Computed values

intermetallic CrIr2 (Cmcm)
functional: PET-OMat-S (machine-learned potential)
lowest optical phonon at the zone centre (negative if imaginary): 96.81 cm⁻¹